Relaxed structures from a DFT study of Ru at the coincidence interface of Rh(111) with Ti(0001)

They can include metastable forms and reference structures, such as a clean host or a free molecule. Learned potentials proposed many of the starting structures, and made any amorphous part.

A periodic cell (Rh95RuTi52), relaxed in r2SCAN with the first 29 atoms held:
148
Lattice="10.749 0 0 -5.3745 9.3089 0 -5.3745 3.103 22.1486" pbc="T T T"
Ti -4.969 7.659 18.939
Ti -3.785 2.795 19.011
Ti -0.864 3.446 18.991
Ti 2.001 4.011 18.991
Ti 4.849 4.749 19.002
Ti -2.893 5.594 19.023
Ti 0.08 6.21 18.991
Ti 2.954 6.893 19.023
Ti -1.983 8.308 19.002
Ti 0.976 9.065 19.011
Ti -7.024 9.92 19.002
Ti -4.219 10.489 19.023
Ti -1.349 11.116 19.011
Rh 0.406 4.556 21.026
Rh -6.277 6.887 21.047
Rh -3.647 6.912 21.047
Rh -4.983 9.177 21.047
Rh -2.258 4.454 21.055
Rh -4.87 4.568 21.092
Rh 3.139 4.638 21.051
Rh -1.033 6.882 21.051
Rh 1.65 6.914 21.055
Rh -7.695 9.118 21.092
Rh -2.342 9.29 21.092
Rh -6.264 11.456 21.051
Rh -3.549 11.609 21.055
Rh 0.303 9.237 21.178
Rh -8.971 11.435 21.178
Rh -0.864 11.614 21.178
Rh 1.773 0.65 1.22
Rh 4.452 0.662 1.193
Rh 7.121 0.698 1.194
Rh 9.812 0.715 1.223
Rh 0.415 3.002 1.193
Rh 3.089 2.978 1.19
Rh 5.755 2.992 1.192
Rh 8.441 3.014 1.191
Rh -0.949 5.318 1.192
Rh 1.74 5.343 1.193
Rh 4.395 5.316 1.221
Rh 7.083 5.319 1.221
Rh -2.255 7.633 1.223
Rh 0.423 7.67 1.192
Rh 3.098 7.695 1.22
Rh 5.776 7.658 1.258
Rh -0.943 2.241 3.392
Rh 1.746 2.222 3.394
Rh 4.427 2.217 3.387
Rh 7.113 2.233 3.387
Rh 3.073 4.544 3.392
Rh 5.76 4.545 3.391
Rh -2.292 4.552 3.391
Rh 0.4 4.552 3.394
Rh -3.628 6.87 3.401
Rh -0.931 6.871 3.392
Rh 1.744 6.883 3.394
Rh 4.421 6.881 3.403
Rh -4.968 9.214 3.403
Rh -2.273 9.197 3.396
Rh 0.408 9.207 3.388
Rh 3.088 9.224 3.395
Rh 5.772 1.449 5.578
Rh 0.413 1.456 5.577
Rh 3.099 1.456 5.58
Rh 8.464 1.45 5.576
Rh -0.942 3.769 5.583
Rh 1.746 3.783 5.585
Rh 4.428 3.779 5.575
Rh 7.115 3.76 5.58
Rh -2.291 6.085 5.576
Rh 0.389 6.102 5.583
Rh 3.072 6.112 5.576
Rh 5.766 6.093 5.568
Rh -3.625 8.426 5.566
Rh -0.948 8.427 5.578
Rh 1.729 8.439 5.579
Rh 4.426 8.438 5.567
Rh -3.639 5.287 7.749
Rh -4.979 7.648 7.713
Rh 3.053 7.677 7.746
Rh -6.288 9.988 7.745
Rh -2.268 2.987 7.78
Rh 0.422 3.007 7.788
Rh 3.079 3.02 7.793
Rh 5.758 2.999 7.78
Rh -0.948 5.303 7.777
Rh 1.722 5.343 7.777
Rh 4.399 5.348 7.754
Rh -2.301 7.616 7.753
Rh 0.374 7.641 7.781
Rh -3.597 9.995 7.753
Rh -0.939 9.964 7.776
Rh 1.747 9.994 7.78
Rh 4.389 6.969 9.939
Rh -4.882 9.175 9.932
Ru 1.817 2.21 10.015
Rh 5.67 4.534 10.03
Rh -3.715 6.798 9.95
Rh -2.244 9.139 10.034
Rh 3.121 9.295 10.022
Rh -0.844 2.188 10.059
Rh 4.426 2.196 10.071
Rh 7.077 2.219 10.076
Rh -2.333 4.469 10.066
Rh 0.399 4.549 10.085
Rh 3.051 4.624 10.069
Rh -1.024 6.814 10.061
Rh 1.691 6.957 10.067
Rh 0.407 9.239 10.067
Ti -2.132 2.226 12.095
Ti 0.773 2.917 12.101
Ti 3.726 3.526 12.108
Ti -4.023 4.376 12.112
Ti -1.177 5.111 12.123
Ti 1.692 5.681 12.132
Ti 4.62 6.335 12.109
Ti -3.198 7.317 12.107
Ti -0.33 7.936 12.094
Ti 2.478 8.509 12.118
Ti -5.513 9.387 12.111
Ti -2.558 10.131 12.125
Ti 0.424 10.77 12.18
Ti -3.718 2.686 14.428
Ti -0.836 3.376 14.373
Ti 2.082 4.059 14.392
Ti 4.961 4.755 14.412
Ti -2.893 5.549 14.376
Ti 0.033 6.26 14.384
Ti 2.936 6.945 14.38
Ti -4.949 7.672 14.35
Ti -2.004 8.396 14.41
Ti 0.863 9.092 14.427
Ti -7.06 9.852 14.406
Ti -4.144 10.515 14.388
Ti -1.244 11.226 14.438
Ti 0.799 2.869 16.732
Ti 3.729 3.575 16.742
Ti -4.122 4.373 16.713
Ti -1.248 5.064 16.735
Ti 1.682 5.746 16.738
Ti -6.193 6.442 16.69
Ti -3.289 7.206 16.69
Ti -0.393 7.926 16.741
Ti 2.52 8.581 16.711
Ti -5.403 9.338 16.69
Ti -2.534 10.035 16.712
Ti -7.471 11.49 16.739
Ti 0.415 10.765 16.768

A periodic cell (Rh96RuTi52), relaxed in r2SCAN with the first 29 atoms held:
149
Lattice="10.749 0 0 -5.3745 9.3089 0 -5.3745 3.103 22.1486" pbc="T T T"
Ti -4.969 7.659 18.939
Ti -3.785 2.795 19.011
Ti -0.864 3.446 18.991
Ti 2.001 4.011 18.991
Ti 4.849 4.749 19.002
Ti -2.893 5.594 19.023
Ti 0.08 6.21 18.991
Ti 2.954 6.893 19.023
Ti -1.983 8.308 19.002
Ti 0.976 9.065 19.011
Ti -7.024 9.92 19.002
Ti -4.219 10.489 19.023
Ti -1.349 11.116 19.011
Rh 0.406 4.556 21.026
Rh -6.277 6.887 21.047
Rh -3.647 6.912 21.047
Rh -4.983 9.177 21.047
Rh -2.258 4.454 21.055
Rh -4.87 4.568 21.092
Rh 3.139 4.638 21.051
Rh -1.033 6.882 21.051
Rh 1.65 6.914 21.055
Rh -7.695 9.118 21.092
Rh -2.342 9.29 21.092
Rh -6.264 11.456 21.051
Rh -3.549 11.609 21.055
Rh 0.303 9.237 21.178
Rh -8.971 11.435 21.178
Rh -0.864 11.614 21.178
Rh 1.774 0.652 1.214
Rh 4.452 0.663 1.188
Rh 7.121 0.701 1.187
Rh 9.813 0.718 1.217
Rh 0.416 3.005 1.188
Rh 3.09 2.98 1.183
Rh 5.755 2.995 1.188
Rh 8.442 3.017 1.186
Rh -0.948 5.321 1.19
Rh 1.74 5.344 1.187
Rh 4.396 5.319 1.216
Rh 7.083 5.321 1.216
Rh -2.255 7.634 1.218
Rh 0.423 7.672 1.185
Rh 3.098 7.698 1.214
Rh 5.777 7.66 1.253
Rh -0.942 2.246 3.381
Rh 1.747 2.225 3.385
Rh 4.427 2.221 3.376
Rh 7.112 2.237 3.376
Rh 3.073 4.548 3.382
Rh 5.758 4.548 3.383
Rh -2.291 4.556 3.389
Rh 0.401 4.556 3.386
Rh -3.628 6.874 3.396
Rh -0.931 6.875 3.385
Rh 1.745 6.886 3.383
Rh 4.422 6.884 3.392
Rh -4.967 9.218 3.392
Rh -2.273 9.2 3.386
Rh 0.408 9.211 3.379
Rh 3.089 9.228 3.384
Rh 0.414 1.459 5.561
Rh 3.1 1.461 5.571
Rh 5.77 1.456 5.565
Rh 8.46 1.455 5.558
Rh -0.94 3.772 5.572
Rh 1.749 3.787 5.573
Rh 4.426 3.781 5.568
Rh 7.113 3.765 5.569
Rh -2.292 6.092 5.567
Rh 0.391 6.109 5.571
Rh 3.072 6.117 5.563
Rh 5.767 6.099 5.554
Rh -3.622 8.434 5.559
Rh -0.948 8.435 5.569
Rh 1.729 8.447 5.561
Rh 4.426 8.444 5.55
Rh -3.639 5.295 7.737
Rh 4.397 5.359 7.735
Rh -2.295 7.621 7.74
Rh -4.986 7.66 7.7
Rh 3.054 7.683 7.723
Rh -6.279 9.994 7.732
Rh -3.598 9.997 7.749
Rh -2.267 2.99 7.76
Rh 0.423 3.017 7.754
Rh 3.084 3.027 7.783
Rh 5.756 3.006 7.765
Rh -0.949 5.314 7.764
Rh 1.726 5.344 7.758
Rh 0.377 7.651 7.763
Rh -0.941 9.975 7.774
Rh 1.748 9.995 7.761
Rh -3.738 6.809 9.942
Rh 4.388 6.995 9.945
Ru -4.887 9.172 9.88
Rh -0.82 2.188 10.016
Rh 7.064 2.224 10.03
Rh -2.326 4.473 10.034
Rh 0.392 4.543 10.044
Rh 3.074 4.632 10.047
Rh 5.669 4.552 9.998
Rh -1.012 6.814 10.05
Rh 1.703 6.977 10.014
Rh -2.255 9.139 10.02
Rh 3.133 9.317 10.011
Rh 1.83 2.201 10.085
Rh 4.445 2.206 10.108
Rh 0.411 9.25 10.053
Ti -2.17 2.26 12.003
Ti 1.638 5.599 11.979
Ti -3.028 7.314 12.03
Ti -5.502 9.445 12.038
Ti 0.689 2.899 12.133
Ti 3.713 3.551 12.144
Ti -4.034 4.343 12.066
Ti -1.216 5.109 12.103
Ti 4.723 6.339 12.098
Ti -0.217 7.94 12.079
Ti 2.556 8.471 12.093
Ti -2.533 10.134 12.141
Ti 0.434 10.737 12.214
Ti -3.006 5.633 14.348
Ti -0.03 6.224 14.336
Ti 2.629 6.53 14.345
Rh -4.122 8.128 14.282
Ti -3.731 2.793 14.409
Ti -0.937 3.477 14.361
Ti 1.969 4.02 14.373
Ti 4.989 4.832 14.409
Ti -6.467 7.942 14.368
Ti -1.746 8.486 14.393
Ti 1.047 9.058 14.433
Ti -7.076 10.238 14.353
Ti -4.108 10.609 14.397
Ti -1.189 11.271 14.451
Ti 3.713 3.583 16.713
Ti -4.118 4.333 16.731
Ti -1.273 5.084 16.742
Ti -6.159 6.431 16.718
Ti -3.305 7.197 16.703
Ti -0.339 7.901 16.747
Ti 2.622 8.538 16.721
Ti -5.427 9.355 16.709
Ti -2.542 10.034 16.692
Ti 0.43 10.738 16.748
Ti 0.774 2.855 16.752
Ti 1.649 5.707 16.79
Ti -7.499 11.483 16.785

A periodic cell (Rh96Ti52), relaxed in r2SCAN with the first 29 atoms held:
148
Lattice="10.749 0 0 -5.3745 9.3089 0 -5.3745 3.103 22.1486" pbc="T T T"
Ti -4.969 7.659 18.939
Ti -3.785 2.795 19.011
Ti -0.864 3.446 18.991
Ti 2.001 4.011 18.991
Ti 4.849 4.749 19.002
Ti -2.893 5.594 19.023
Ti 0.08 6.21 18.991
Ti 2.954 6.893 19.023
Ti -1.983 8.308 19.002
Ti 0.976 9.065 19.011
Ti -7.024 9.92 19.002
Ti -4.219 10.489 19.023
Ti -1.349 11.116 19.011
Rh 0.406 4.556 21.026
Rh -6.277 6.887 21.047
Rh -3.647 6.912 21.047
Rh -4.983 9.177 21.047
Rh -2.258 4.454 21.055
Rh -4.87 4.568 21.092
Rh 3.139 4.638 21.051
Rh -1.033 6.882 21.051
Rh 1.65 6.914 21.055
Rh -7.695 9.118 21.092
Rh -2.342 9.29 21.092
Rh -6.264 11.456 21.051
Rh -3.549 11.609 21.055
Rh 0.303 9.237 21.178
Rh -8.971 11.435 21.178
Rh -0.864 11.614 21.178
Rh 1.753 0.655 1.218
Rh 4.43 0.668 1.194
Rh 7.1 0.707 1.194
Rh 9.792 0.721 1.221
Rh 0.395 3.009 1.189
Rh 3.069 2.986 1.185
Rh 5.733 3.002 1.202
Rh 8.421 3.021 1.19
Rh -0.967 5.325 1.192
Rh 4.376 5.328 1.219
Rh 7.064 5.327 1.218
Rh 1.721 5.35 1.187
Rh -2.275 7.638 1.221
Rh 0.403 7.677 1.188
Rh 3.077 7.704 1.216
Rh 5.757 7.665 1.257
Rh 1.712 2.231 3.385
Rh 4.39 2.23 3.382
Rh 7.08 2.246 3.385
Rh -0.973 2.253 3.384
Rh -2.322 4.567 3.392
Rh 0.369 4.564 3.387
Rh 3.041 4.558 3.384
Rh 5.726 4.562 3.392
Rh -3.659 6.886 3.404
Rh -0.964 6.883 3.391
Rh 1.714 6.895 3.386
Rh 4.392 6.896 3.397
Rh -5 9.224 3.404
Rh -2.312 9.205 3.392
Rh 0.373 9.217 3.384
Rh 3.059 9.234 3.388
Rh 0.369 1.464 5.578
Rh 3.052 1.469 5.569
Rh 5.718 1.469 5.568
Rh 8.41 1.471 5.554
Rh -0.98 3.781 5.574
Rh 1.712 3.792 5.572
Rh 4.386 3.793 5.571
Rh 7.07 3.781 5.573
Rh -2.337 6.105 5.579
Rh 0.351 6.119 5.571
Rh 3.038 6.129 5.565
Rh 5.726 6.11 5.563
Rh -3.678 8.444 5.59
Rh -1 8.446 5.576
Rh 1.686 8.462 5.564
Rh 4.387 8.458 5.572
Rh 0.38 3.03 7.745
Rh 4.35 5.376 7.748
Rh 3 7.704 7.721
Rh 1.667 10.017 7.748
Rh -2.326 3.019 7.757
Rh 3.037 3.03 7.772
Rh 5.705 3.022 7.773
Rh -3.696 5.327 7.756
Rh -0.994 5.335 7.767
Rh 1.682 5.36 7.754
Rh -2.359 7.635 7.755
Rh -5.055 7.7 7.793
Rh 0.321 7.668 7.762
Rh -6.337 10.013 7.771
Rh -3.692 9.974 7.82
Rh -1.015 9.982 7.78
Rh 3.028 9.351 9.947
Rh -0.902 2.243 9.964
Rh 1.77 2.193 10.034
Rh -2.382 4.511 10.041
Rh 0.363 4.557 10.043
Rh 3.035 4.601 10.043
Rh 5.626 4.566 10.017
Rh -3.821 6.84 10.001
Rh -1.073 6.831 10.046
Rh 1.632 6.976 9.999
Rh 4.284 6.999 9.974
Rh -2.382 9.131 10.021
Rh 4.383 2.217 10.107
Rh 7.023 2.262 10.062
Ti -5.042 9.232 10.075
Rh 0.324 9.266 10.064
Ti -2.027 2.06 12.025
Ti 1.723 5.553 11.981
Ti 2.734 8.383 11.998
Ti 0.745 2.814 12.073
Ti -3.942 4.272 12.068
Ti -1.139 5.029 12.093
Ti 4.957 6.391 12.1
Ti -2.896 7.305 12.056
Ti -0.102 7.874 12.066
Ti -2.334 10.152 12.133
Ti 3.851 3.603 12.162
Ti 0.55 10.704 12.209
Ti 0.055 6.189 14.325
Ti 2.757 6.508 14.303
Ti -6.357 8.022 14.332
Ti -4.168 10.438 14.318
Ti -3.664 2.797 14.42
Ti -0.858 3.427 14.376
Ti 2.028 3.93 14.366
Ti 5.09 4.852 14.399
Ti -2.888 5.575 14.353
Rh -3.988 7.944 14.389
Ti -1.642 8.488 14.376
Ti 1.136 8.993 14.374
Ti -7.091 10.24 14.524
Ti -1.139 11.276 14.456
Ti 0.805 2.799 16.718
Ti 3.764 3.587 16.714
Ti -4.099 4.327 16.742
Ti -1.22 5.069 16.748
Ti -6.127 6.434 16.701
Ti -3.25 7.174 16.728
Ti -0.298 7.896 16.744
Ti 2.648 8.488 16.681
Ti -5.37 9.351 16.689
Ti -2.555 10.027 16.659
Ti 0.488 10.696 16.714
Ti 1.69 5.682 16.769
Ti -7.489 11.541 16.805

A slab (Rh96RuTi52, net moment 12.4 μB), relaxed in r2SCAN with the first 29 atoms held:
149
Lattice="10.749 0 0 -5.3745 9.3089 0 0 0 32.92" pbc="T T F"
Ti 9.1 0.612 13.345
Ti -0.865 3.447 13.334
Ti 2.001 4.011 13.334
Ti 4.849 4.749 13.345
Ti 0.08 6.211 13.334
Ti 5.78 7.66 13.281
Ti -1.983 8.309 13.345
Ti 1.156 1.181 13.366
Ti 4.026 1.808 13.354
Ti 6.964 2.796 13.354
Ti -2.893 5.595 13.366
Ti 2.954 6.894 13.366
Ti 0.976 9.066 13.354
Rh -0.889 2.148 15.394
Rh 1.826 2.3 15.398
Rh -2.259 4.455 15.398
Rh 0.405 4.557 15.369
Rh 3.139 4.639 15.394
Rh 5.879 4.569 15.435
Rh -3.647 6.913 15.39
Rh -1.033 6.882 15.394
Rh 1.649 6.914 15.398
Rh 4.472 6.888 15.39
Rh 3.054 9.119 15.435
Rh -4.983 9.178 15.39
Rh -2.342 9.291 15.435
Rh 7.153 2.127 15.521
Rh 4.511 2.305 15.521
Rh 0.302 9.237 15.521
Ru 0.957 7.194 5.027
Ti -1.089 5.201 6.441
Ti 2.852 0.774 6.492
Ti 5.803 1.34 6.479
Ti 8.622 2.238 6.529
Ti 0.783 2.855 6.491
Ti 3.797 3.531 6.534
Ti 6.623 4.345 6.522
Ti 4.433 6.468 6.45
Ti -3.353 7.169 6.47
Ti 2.399 8.535 6.508
Ti 5.369 9.302 6.497
Ti 1.631 5.764 6.701
Ti -0.395 7.888 6.742
Ti 9.104 0.53 8.641
Ti -0.844 3.431 8.641
Ti -2.827 5.514 8.633
Ti 5.761 7.607 8.64
Ti 1.212 1.214 8.668
Ti 4.173 1.835 8.682
Ti 6.933 2.658 8.684
Ti 2.101 3.967 8.698
Ti 4.919 4.857 8.662
Ti -2.187 8.402 8.698
Ti 2.942 6.999 8.769
Ti 0.907 9.156 8.808
Ti -0.03 6.178 8.891
Ti 10.713 0.025 11.039
Ti -3.281 7.194 11.043
Ti 2.822 0.73 11.059
Ti 5.78 1.476 11.125
Ti 8.643 2.168 11.069
Ti 0.781 2.881 11.08
Ti 3.731 3.555 11.079
Ti 6.619 4.389 11.058
Ti -1.296 5.025 11.1
Ti 1.72 5.72 11.082
Ti 4.56 6.434 11.064
Ti -0.418 7.968 11.071
Ti 2.533 8.586 11.074
Rh 8.499 1.429 17.714
Rh 0.43 1.467 17.683
Rh 3.104 1.492 17.711
Rh 5.782 1.454 17.749
Rh -0.917 3.766 17.689
Rh 1.753 3.805 17.689
Rh 4.444 3.82 17.715
Rh 7.153 3.754 17.711
Rh -2.28 6.082 17.683
Rh 0.385 6.098 17.689
Rh 3.071 6.122 17.682
Rh 5.794 6.108 17.684
Rh -3.629 8.447 17.683
Rh -0.973 8.421 17.714
Rh 1.714 8.425 17.711
Rh 4.431 8.425 17.683
Rh 1.757 0.681 19.881
Rh 4.431 0.68 19.898
Rh 7.127 0.671 19.898
Rh 9.826 0.669 19.88
Rh 0.417 3.004 19.879
Rh 3.101 3.021 19.887
Rh 5.787 3.009 19.898
Rh 8.48 2.991 19.887
Rh -0.942 5.325 19.879
Rh 1.748 5.341 19.878
Rh 4.439 5.348 19.88
Rh 7.125 5.326 19.881
Rh -2.295 7.653 19.88
Rh 0.39 7.657 19.887
Rh 3.089 7.663 19.881
Rh 5.782 7.66 19.877
Rh -0.931 2.23 22.082
Rh 1.752 2.23 22.082
Rh 4.438 2.232 22.088
Rh 7.129 2.229 22.088
Rh -2.279 4.556 22.082
Rh 0.408 4.557 22.078
Rh 3.093 4.56 22.082
Rh 5.782 4.562 22.086
Rh -3.624 6.884 22.084
Rh -0.937 6.88 22.082
Rh 1.751 6.883 22.082
Rh 4.439 6.885 22.084
Rh -4.966 9.21 22.084
Rh -2.283 9.208 22.086
Rh 0.407 9.208 22.088
Rh 3.1 9.209 22.085
Rh 0.408 1.453 24.265
Rh 3.093 1.454 24.265
Rh 5.781 1.454 24.264
Rh 8.47 1.453 24.263
Rh -0.937 3.78 24.263
Rh 1.75 3.782 24.263
Rh 4.437 3.783 24.263
Rh 7.124 3.782 24.265
Rh -2.283 6.108 24.265
Rh 0.405 6.109 24.263
Rh 3.094 6.11 24.265
Rh 5.78 6.11 24.268
Rh -3.625 8.435 24.268
Rh -0.939 8.435 24.264
Rh 1.751 8.435 24.264
Rh 4.438 8.435 24.268
Rh 1.756 0.677 26.421
Rh 4.442 0.677 26.418
Rh 7.128 0.679 26.418
Rh 9.817 0.68 26.42
Rh 0.412 3.006 26.418
Rh 3.098 3.005 26.418
Rh 5.784 3.005 26.418
Rh 8.472 3.005 26.418
Rh -0.933 5.331 26.417
Rh 1.753 5.333 26.418
Rh 4.439 5.333 26.42
Rh 7.127 5.331 26.421
Rh -2.276 7.657 26.42
Rh 0.41 7.659 26.418
Rh 3.097 7.662 26.421
Rh 5.785 7.66 26.422

A slab (Rh95RuTi52, net moment 13.8 μB), relaxed in r2SCAN with the first 29 atoms held:
148
Lattice="10.749 0 0 -5.3745 9.3089 0 0 0 32.92" pbc="T T F"
Ti 9.1 0.612 13.345
Ti -0.865 3.447 13.334
Ti 2.001 4.011 13.334
Ti 4.849 4.749 13.345
Ti 0.08 6.211 13.334
Ti 5.78 7.66 13.281
Ti -1.983 8.309 13.345
Ti 1.156 1.181 13.366
Ti 4.026 1.808 13.354
Ti 6.964 2.796 13.354
Ti -2.893 5.595 13.366
Ti 2.954 6.894 13.366
Ti 0.976 9.066 13.354
Rh -0.889 2.148 15.394
Rh 1.826 2.3 15.398
Rh -2.259 4.455 15.398
Rh 0.405 4.557 15.369
Rh 3.139 4.639 15.394
Rh 5.879 4.569 15.435
Rh -3.647 6.913 15.39
Rh -1.033 6.882 15.394
Rh 1.649 6.914 15.398
Rh 4.472 6.888 15.39
Rh 3.054 9.119 15.435
Rh -4.983 9.178 15.39
Rh -2.342 9.291 15.435
Rh 7.153 2.127 15.521
Rh 4.511 2.305 15.521
Rh 0.302 9.237 15.521
Ti 10.731 0.024 6.503
Ti 2.888 0.735 6.498
Ti 5.779 1.454 6.529
Ti 8.659 2.181 6.524
Ti 0.811 2.888 6.526
Ti 3.709 3.585 6.524
Ti 6.602 4.317 6.499
Ti -1.245 5.04 6.525
Ti 1.647 5.744 6.524
Ti 4.541 6.457 6.504
Ti -3.31 7.19 6.503
Ti -0.406 7.904 6.525
Ti 2.473 8.619 6.499
Ti 9.085 0.505 8.676
Ti 1.243 1.201 8.671
Ti 4.118 1.907 8.696
Ti 7.002 2.665 8.696
Ti -0.842 3.361 8.694
Ti 2.063 4.076 8.694
Ti 4.948 4.791 8.676
Ti -2.92 5.509 8.671
Ti -0.008 6.232 8.694
Ti 2.89 6.96 8.671
Ti 5.779 7.66 8.666
Ti -2.071 8.374 8.676
Ti 0.842 9.098 8.696
Ti 10.715 0.035 11.051
Ti 2.834 0.719 11.065
Ti 5.779 1.454 11.115
Ti 8.638 2.177 11.088
Ti 0.798 2.865 11.091
Ti 3.724 3.568 11.088
Ti 6.617 4.372 11.064
Ti -1.257 5.063 11.091
Ti 1.675 5.743 11.091
Ti 4.541 6.438 11.051
Ti -3.292 7.198 11.051
Ti -0.398 7.926 11.088
Ti 2.514 8.579 11.065
Rh 8.499 1.43 17.713
Rh 0.43 1.467 17.682
Rh 3.104 1.491 17.711
Rh 5.781 1.454 17.749
Rh -0.917 3.766 17.69
Rh 1.752 3.805 17.688
Rh 4.444 3.82 17.716
Rh 7.153 3.753 17.711
Rh -2.28 6.081 17.682
Rh 0.384 6.098 17.689
Rh 3.072 6.122 17.681
Rh 5.794 6.107 17.682
Rh -3.629 8.447 17.684
Rh -0.973 8.421 17.714
Rh 1.714 8.425 17.712
Rh 4.431 8.425 17.682
Rh 1.755 0.681 19.882
Rh 4.431 0.679 19.898
Rh 7.129 0.671 19.898
Rh 9.827 0.665 19.873
Rh 0.416 3.004 19.881
Rh 3.1 3.022 19.887
Rh 5.787 3.01 19.898
Rh 8.481 2.991 19.889
Rh -0.943 5.324 19.881
Rh 1.75 5.343 19.871
Rh 4.439 5.348 19.883
Rh 7.122 5.328 19.874
Rh -2.295 7.651 19.881
Rh 0.39 7.655 19.887
Rh 3.089 7.663 19.884
Rh 5.782 7.659 19.881
Rh -0.932 2.241 22.091
Rh 1.754 2.228 22.08
Rh 4.437 2.233 22.089
Rh 7.126 2.228 22.085
Rh -2.268 4.55 22.091
Rh 0.398 4.551 22.086
Rh 3.09 4.56 22.084
Rh 5.785 4.562 22.087
Rh -3.622 6.881 22.086
Rh -0.937 6.883 22.079
Rh 1.75 6.881 22.084
Rh 4.44 6.885 22.087
Rh -4.967 9.212 22.086
Rh -2.285 9.207 22.087
Rh 0.408 9.207 22.088
Rh 3.102 9.211 22.087
Rh 0.399 1.468 24.262
Rh 3.09 1.455 24.261
Rh 5.783 1.454 24.26
Rh 8.477 1.467 24.259
Ru -0.937 3.78 24.291
Rh 1.733 3.781 24.259
Rh 4.436 3.784 24.261
Rh 7.141 3.78 24.261
Rh -2.273 6.092 24.261
Rh 0.396 6.093 24.259
Rh 3.09 6.108 24.267
Rh 5.783 6.107 24.27
Rh -3.627 8.433 24.266
Rh -0.939 8.431 24.261
Rh 1.751 8.434 24.261
Rh 4.438 8.439 24.27
Rh 1.757 0.676 26.414
Rh 4.442 0.677 26.411
Rh 7.127 0.677 26.412
Rh 9.817 0.679 26.424
Rh 0.402 3.011 26.413
Rh 3.099 3.004 26.412
Rh 5.782 3.004 26.412
Rh 8.482 3.011 26.413
Rh -0.933 5.319 26.413
Rh 1.753 5.332 26.421
Rh 4.439 5.33 26.416
Rh 7.127 5.331 26.424
Rh -2.276 7.659 26.414
Rh 0.41 7.66 26.412
Rh 3.095 7.663 26.417
Rh 5.788 7.661 26.419

A slab (Rh95RuTi52, net moment 13.5 μB), relaxed in r2SCAN with the first 29 atoms held:
148
Lattice="10.749 0 0 -5.3745 9.3089 0 0 0 32.92" pbc="T T F"
Ti 9.1 0.612 13.345
Ti -0.865 3.447 13.334
Ti 2.001 4.011 13.334
Ti 4.849 4.749 13.345
Ti 0.08 6.211 13.334
Ti 5.78 7.66 13.281
Ti -1.983 8.309 13.345
Ti 1.156 1.181 13.366
Ti 4.026 1.808 13.354
Ti 6.964 2.796 13.354
Ti -2.893 5.595 13.366
Ti 2.954 6.894 13.366
Ti 0.976 9.066 13.354
Rh -0.889 2.148 15.394
Rh 1.826 2.3 15.398
Rh -2.259 4.455 15.398
Rh 0.405 4.557 15.369
Rh 3.139 4.639 15.394
Rh 5.879 4.569 15.435
Rh -3.647 6.913 15.39
Rh -1.033 6.882 15.394
Rh 1.649 6.914 15.398
Rh 4.472 6.888 15.39
Rh 3.054 9.119 15.435
Rh -4.983 9.178 15.39
Rh -2.342 9.291 15.435
Rh 7.153 2.127 15.521
Rh 4.511 2.305 15.521
Rh 0.302 9.237 15.521
Ti 10.731 0.024 6.503
Ti 2.889 0.735 6.498
Ti 5.779 1.454 6.528
Ti 8.66 2.181 6.523
Ti 0.811 2.888 6.525
Ti 3.71 3.585 6.524
Ti 6.602 4.317 6.498
Ti -1.245 5.04 6.524
Ti 1.648 5.743 6.524
Ti 4.542 6.457 6.503
Ti -3.31 7.19 6.503
Ti -0.406 7.904 6.524
Ti 2.473 8.619 6.498
Ti 9.085 0.505 8.676
Ti 1.243 1.201 8.671
Ti 4.119 1.907 8.696
Ti 7.002 2.665 8.696
Ti -0.842 3.361 8.694
Ti 2.063 4.076 8.694
Ti 4.948 4.791 8.676
Ti -2.92 5.508 8.671
Ti -0.008 6.232 8.694
Ti 2.89 6.959 8.671
Ti 5.779 7.66 8.666
Ti -2.071 8.374 8.676
Ti 0.842 9.098 8.695
Ti 10.715 0.035 11.05
Ti 2.834 0.719 11.064
Ti 5.779 1.454 11.115
Ti 8.638 2.177 11.088
Ti 0.798 2.865 11.091
Ti 3.724 3.567 11.088
Ti 6.617 4.372 11.064
Ti -1.257 5.063 11.091
Ti 1.675 5.743 11.091
Ti 4.541 6.437 11.05
Ti -3.292 7.199 11.05
Ti -0.398 7.926 11.088
Ti 2.514 8.579 11.064
Rh 8.5 1.429 17.713
Rh 0.43 1.467 17.683
Rh 3.103 1.492 17.71
Rh -0.918 3.766 17.689
Rh 1.753 3.805 17.688
Rh 4.444 3.821 17.714
Rh 7.154 3.754 17.711
Rh -2.28 6.082 17.683
Rh 0.385 6.098 17.689
Rh 3.072 6.122 17.683
Rh 5.794 6.108 17.684
Rh -3.629 8.447 17.684
Rh -0.974 8.421 17.714
Rh 1.714 8.424 17.711
Rh 4.431 8.426 17.684
Rh 5.782 1.454 17.75
Rh 1.757 0.681 19.883
Rh 4.433 0.681 19.894
Rh 7.125 0.672 19.894
Rh 9.827 0.669 19.881
Rh 0.417 3.004 19.878
Rh 3.101 3.022 19.887
Rh 5.787 3.007 19.894
Rh 8.481 2.991 19.887
Rh -0.942 5.325 19.879
Rh 1.747 5.341 19.878
Rh 4.439 5.349 19.881
Rh 7.125 5.326 19.882
Rh -2.295 7.652 19.881
Rh 0.389 7.656 19.887
Rh 3.089 7.663 19.882
Rh 5.782 7.66 19.878
Rh -0.932 2.229 22.083
Rh 1.752 2.229 22.083
Rh 4.439 2.231 22.087
Rh 7.128 2.229 22.086
Rh -2.28 4.556 22.084
Rh 0.408 4.557 22.078
Rh 3.094 4.56 22.083
Rh 5.782 4.559 22.08
Rh -3.624 6.883 22.086
Rh -0.938 6.881 22.083
Rh 1.752 6.884 22.083
Rh 4.439 6.885 22.086
Rh -4.965 9.21 22.086
Rh -2.28 9.209 22.079
Rh 0.407 9.21 22.086
Rh 3.098 9.211 22.08
Rh 0.408 1.459 24.266
Rh 3.094 1.453 24.263
Rh 5.781 1.454 24.268
Rh 8.469 1.452 24.263
Rh -0.939 3.779 24.267
Rh 1.751 3.781 24.267
Rh 4.438 3.783 24.262
Rh 7.123 3.781 24.263
Rh -2.278 6.104 24.265
Rh 0.405 6.11 24.267
Rh 3.088 6.107 24.266
Rh 5.78 6.113 24.281
Rh -3.627 8.433 24.281
Rh -0.939 8.435 24.262
Rh 1.751 8.436 24.264
Rh 4.441 8.434 24.281
Rh 1.746 0.663 26.426
Rh 4.438 0.675 26.418
Rh 7.132 0.677 26.418
Rh 9.828 0.665 26.426
Rh 0.411 3.003 26.419
Rh 3.098 3.005 26.42
Rh 5.784 3.01 26.418
Rh 8.472 3.005 26.42
Rh -0.935 5.332 26.419
Rh 1.755 5.334 26.419
Rh 4.446 5.349 26.426
Rh 7.119 5.347 26.426
Rh -2.294 7.656 26.425
Rh 0.41 7.659 26.42
Rh 3.113 7.66 26.427
Ru 5.784 7.66 26.354
